{"formula": "wurtzite AlN", "sg": "P63mc", "case": "S on N's site next to a vacancy of Al, charge -1, spin 1/2, about C1 symmetry, nucleus: N with 4 Al at 1.88 to 1.90 Å, 2.89 Å from the atom with the most spin, the higher in isotropic coupling's size of 2 such", "xc": "r²SCAN on HSE06 geometries", "¹⁴N nuclear quadrupole coupling constant [MHz]": 0.13, "spin-up minus spin-down electron count in the atom's Voronoi cell [electrons]": 0.042}
{"formula": "hexagonal gallium mononitride", "case": "Ga self-interstitial paired with a Cd dopant on a Ga site (Ga_i–Cd_Ga), charge +1, spin 1/2, about Cs symmetry, nucleus: N with 5 Ga at 2.00 to 2.17 Å, 2.02 Å from the atom with the most spin, mean of 2 alike", "xc": "r²SCAN on HSE06 geometries", "remark": "this charge is never the stable one", "¹⁴N nuclear quadrupole coupling constant [MHz]": 0.70, "spin-up minus spin-down electron count in the atom's Voronoi cell [electrons]": 0.061}